r²SCAN+rVV10 gives layered hexagonal (held flat) ZnO with Mg on 66.7% of the cation sites (stress-free, one quasi-random Mg32Zn16O48 cell) (remark: not checked against measurements) a unit-cell edge length a of 3.464 angstrom and a c-axis lattice constant of 4.241 angstrom.
r²SCAN predicts that the gallium–arsenic complex (Ga_{i}–As_{N}) in alpha-GaN (in the q = +1 charge state) (remark: such values missed their lab check) has a ΔEB(N 1s) relative to the perfect crystal (initial state, mean of 2 atoms 2.4 Å from the defect centre) of -0.02 eV, a N 1s binding energy shift relative to defect-free bulk in the initial-state approximation (single atom 3.2 Å from the defect centre) of 0.08 eV, a N 1s binding energy shift relative to defect-free bulk in the initial-state approximation (single atom 3.5 Å from the defect centre) of 0.57 eV, a N 1s binding energy shift relative to defect-free bulk in the initial-state approximation (single atom 3.9 Å from the defect centre) of 0.34 eV, a N 1s binding energy shift relative to defect-free bulk in the initial-state approximation (single atom 4.1 Å from the defect centre) of 0.52 eV and a N 1s binding energy shift relative to defect-free bulk in the initial-state approximation (single atom 4.5 Å from the defect centre) of 0.39 eV.
DD-PBE0 on HSE06 geometries predicts that interstitial germanium (Ge_{i}) in zinc-blende Si0.5Ge0.5 (an ordered alloy, charge +1, spin 1/2, about Cs symmetry, nucleus: Si with 4 Ge at 2.42 to 2.44 Å, 2.84 Å from the atom with the most spin) (remark: this charge is never the stable one; the isotropic part lacks core polarization) has a ²⁹Si a_iso of -58.3 MHz and a ²⁹Si dipolar hyperfine coupling T (A∥ = a_iso + 2T) of 0.37 MHz.
HSE06 on r²SCAN geometries predicts that an O atom (bonded to 3 In and 1 Ga; 2.98 Å from the defect) at an O vacancy holding two H (charge 0; as two H on metals; the missing O was bonded to 2 In and 2 Zn; nearest metals Zn at 1.9 Å, In at 2.2 Å, Zn at 2.5 Å, In at 2.5 Å and Zn at 3.0 Å) in amorphous mixed oxide of indium, gallium and zinc in the atomic proportions 3:1:1 (remark: such values missed their lab check; a learned potential made the glass) has a ¹⁷O QCC (C_Q) of -1.60 MHz.
ωB97X-D3(BJ) predicts that gaseous TeH(tBu)⁺ (doublet, cation of: (tert-butyl)hydridotellurium) has a Hirshfeld atomic charge of Te of 0.65 e, a Hirshfeld charge on the terminal H atom bonded to the central Te of 0.06 e, a t-butyl Hirshfeld charge of 0.29 e, a Hirshfeld atomic spin population of tellurium of 0.93, a Hirshfeld spin on the terminal H bound directly to the central Te of 0.01 and a Hirshfeld spin population on the tert-butyl ligand of 0.06.
r²SCAN gives an O atom (bonded to 2 Ga and 1 Zn; 3.04 Å from the defect) at an O vacancy (charge +2; the missing O was bonded to 1 In, 1 Ga and 2 Zn; nearest metals Zn at 2.4 Å, In at 2.4 Å, Zn at 2.6 Å, Ga at 2.8 Å and Ga at 3.6 Å) in amorphous mixed oxide of indium, gallium and zinc in the atomic proportions 1:1:2 (remark: not checked against measurements; a learned potential made the glass; includes a lasting rearrangement of the glass; without the cell's charged background, about 0.2 eV higher per unit of positive charge; with the core hole its sign may differ) an initial-state O 1s binding energy relative to the average for oxygen in the defect-free film of -0.16 eV and an initial-state contribution to the O 1s binding energy shift, referenced to the same atom with no defect present of 0.32 eV.
optB88-vdW//rev-vdW-DF2 predicts that the step from cyclo[CCH2CH2CH(O)CHCH2CH2CH]* and O* (initial state) to cyclo[CCH(O)CH2CH2CCHCH2CH2]* and OH* (final state) on the Rh(111) facet (remark: not checked against measurements) has a ΔE_rxn (species adsorbed separately) of -0.09 eV.
HSE06 (relaxed in HSE06) predicts that an O vacancy occupied by two H in amorphous Ga-Zn oxide with Ga:Zn = 1:5 (n = 7 electron-trap sites, EF = E_CBM) (remark: a learned potential made the glass; not checked against measurements) has a sites stable in the +2 charge state, as a share of all sites of 57 % and a sites stable in the 0 charge state, as a share of all sites of 43 %.
a collision-limit estimate on r²SCAN-D4//PBE0-D3(BJ) gives the gas-phase reaction As(iPr)3 → As(iPr)2 + iPr (remark: not checked against measurements) a log10 of the upper limit to the high-pressure-limit rate constant (s⁻¹) at 200 °C of -2.8, a log10 of the upper limit to the high-pressure-limit rate constant (s⁻¹) at 300 °C of 1.2 and a log10 of the upper limit to the high-pressure-limit rate constant (s⁻¹) at 400 °C of 4.1.
r²SCAN gives an N dangling bond (backed by three Ga) with S in place of the N near the interface of Al2O3 on GaN(0001) (interface 2 (Al2O3 on N-polar GaN(000-1)), 1.3 Å into the GaN) (remark: one site in one model; not checked against measurements) a passivation reaction energy (negative if exothermic) exchanging atoms with orthorhombic S8 and N2 molecules (Fermi level at mid-gap of GaN) of -1.49 eV.
r²SCAN-D4/SMD//B3LYP-D4 predicts that the acid hydrolysis of the Si–C bond in Si(OH)F2-CH2SiH3 (a cluster model of SiC or SiCO) by H3O⁺ in aqueous solution (3 additional explicit H₂O, etchant at 1 mol L⁻¹, associative reaction path) (remark: this method missed its lab check; probably too high, as the hydronium must stay beside the bond) has a ΔGRC relative to isolated reactants (T = 25 °C) of 28.6 kJ/mol, an activation free energy from the separated reactants to the first transition state (Si–O bond formation) at 25 °C of 60.0 kJ/mol, a free energy of the second transition state (Si–C bond breaking, 3 hydrogen transfers) with respect to the isolated reactants at 25 °C of 169.9 kJ/mol and a ΔG of the product complex vs. separated reactants (25 °C) of -38.1 kJ/mol.
DD-PBE0 on HSE06 geometries predicts that Si on C's site in 4H-SiC [P63mc] (4H polytype, charge +1, spin 1/2, on the quasi-cubic site of C, about C1 symmetry, nucleus: Si with 4 Si at 2.16 to 2.22 Å, part of the defect and with the most spin) (remark: the isotropic part lacks core polarization) has a ²⁹Si a_iso of -4.26 MHz and a ²⁹Si dipolar hyperfine coupling T (A∥ = a_iso + 2T) of -40.5 MHz.